trigonal ordered GeSSe0.5Te0.5 (P3m1)
functional: rVV10
E_form: -0.1 eV per atom

Al4BAs3Bi2 (R3m)
functional: r2SCAN+D3(BJ)-ATM
E_form: 0.0 eV per atom

tetragonal ordered Mg0.5Hg0.5GeP2 (I-4)
functional: PBEsol
E_form: -0.2 eV per atom

cubic BaCaZnSn intermetallic (F-43m)
functional: PBEsol
E_form: -0.5 eV per atom

orthorhombic Sc2SSe2 (Immm)
functional: LDA
E_form: -1.8 eV per atom

Ca2RuZn3 (R-3m)
functional: vdW-DF-C09
E_form: -0.3 eV per atom

trigonal ordered Mg0.75Hg0.25S0.5Te0.5 (P3m1)
functional: HSE06
E_form: -1.0 eV per atom

rhombohedral Cu3Pd intermetallic (R-3m)
functional: vdW-DF-C09
remark: doubtful: it includes the strain energy of another functional's geometry
E_form: 0.0 eV per atom

tetragonal CaAgCuSi2 (calcium silver copper silicide) (I-4m2)
functional: PBEsol
E_form: -0.4 eV per atom

tetragonal HfNb3N4 (hafnium niobium nitride) (I4/mmm)
functional: PBEsol
E_form: -1.3 eV per atom

tetragonal Cs2Rb2OIBr (I4mm)
functional: r2SCAN+D3(BJ)-ATM
E_form: -1.7 eV per atom

cubic Pt3Tl intermetallic (Pm-3m)
functional: HSE06
E_form: -0.2 eV per atom

Lu5N4 (R-3m)
functional: HSE06+D3(BJ)
E_form: -1.8 eV per atom

CdTiN2 (R-3m)
functional: RPA@r2SCAN
E_form: -0.6 eV per atom

tetragonal TiRuAl5 intermetallic (P4/mmm)
functional: PBEsol
E_form: -0.4 eV per atom

cubic Mg4HfGeO8 (F-43m)
functional: BLYP
E_form: -2.8 eV per atom

BeZnSnPbBi4 (I-4)
functional: LDA
remark: doubtful: it includes the strain energy of another functional's geometry
E_form: 0.2 eV per atom

orthorhombic NbZr2CN2 (Imm2)
functional: PET-OMAD-S (machine-learned potential)
E_form: -1.5 eV per atom

4H-SiC (P63mc)
functional: PBEsol
E_form: -0.3 eV per atom
measured: formation enthalpy -66.6 kJ/mol (4H)

Na2HfTeO6 (R-3)
functional: HSE06
E_form: -2.1 eV per atom

rhombohedral SrPbSe2 (strontium lead selenide) (R-3m)
functional: HSE06
E_form: -1.4 eV per atom

Mg2HgGe (Fm-3m)
functional: PBEsol
E_form: -0.2 eV per atom

monoclinic FrRbS4 (francium rubidium sulfide) (C2/m)
functional: HSE06
remark: doubtful: it includes the strain energy of another functional's geometry
E_form: -0.5 eV per atom

Ga2BiSbO8 (Immm)
functional: MACE-MPA-0 (machine-learned potential)
E_form: -1.6 eV per atom

SnPbGe2Si8 (P1)
functional: r2SCAN
E_form: 0.1 eV per atom

rhombohedral B7P4Sb3 (R3m)
functional: PBEsol+D3
remark: doubtful: it includes the strain energy of another functional's geometry
E_form: 0.0 eV per atom

Li3Ti3Ir3Sn2Si (Imm2)
functional: PBEsol
E_form: -0.8 eV per atom

orthorhombic CaIrRh intermetallic (Imma)
functional: optB88-vdW
remark: doubtful: it includes the strain energy of another functional's geometry
E_form: -0.5 eV per atom

rhombohedral TiSi6C7 (R3m)
functional: r2SCAN
E_form: -0.3 eV per atom

AuIn2 (Fm-3m)
functional: HSE06
remark: doubtful: it includes the strain energy of another functional's geometry
E_form: -0.3 eV per atom
measured: formation enthalpy -18 kcal/mol (298.15 K)

orthorhombic ordered Zn0.75Hg0.25S (Amm2)
functional: PET-OMAD-S (machine-learned potential)
E_form: -0.6 eV per atom

orthorhombic TiGeSi (F222)
functional: PBEsol
E_form: -0.6 eV per atom